First-principles data

1. largely disordered AlSc/a-Al$_{2}$O$_{3}$ interface, with 4.5 O/nm² at the interface: r²SCAN (remark: a learned potential made the glass) work function of the parted electrode 3.141 eV
2. crystalline Ru$_{3}$W/a-ZrO$_{2}$ interface, with 4.5 O/nm² at the interface: r²SCAN (remark: a learned potential made the glass) work function of the parted electrode 5.654 eV, unrelaxed work of separation 2.525 J/m²
3. crystalline YZrN$_{2}$/a-HfO$_{2}$ interface, with 2 O/nm² at the interface: r²SCAN (remark: a learned potential made the glass) work function of the parted electrode 3.971 eV, unrelaxed work of separation 3.481 J/m²
4. crystalline Ti3NbN4 on amorphous Al2O3 with 2 O/nm² between them: r²SCAN (remark: a learned potential made the glass) work function of the parted electrode 4.521 eV, unrelaxed work of separation 2.519 J/m²
5. crystalline TaC/a-HfO$_{2}$ interface: r²SCAN (remark: a learned potential made the glass) work function of the parted electrode 3.521 eV, unrelaxed work of separation 1.930 J/m²
6. crystalline Cr$_{3}$Pt/a-HfO$_{2}$ interface: r²SCAN (remark: a learned potential made the glass) work function of the parted electrode 4.587 eV, unrelaxed work of separation 2.790 J/m²
7. HfIr on amorphous HfO2: r²SCAN (remark: a learned potential made the glass) work function of the parted electrode 3.652 eV, unrelaxed work of separation 3.872 J/m²
8. crystalline TaC/a-ZrO$_{2}$ interface, with 2 O/nm² at the interface: r²SCAN (remark: a learned potential made the glass) work function of the parted electrode 5.542 eV, unrelaxed work of separation 3.925 J/m²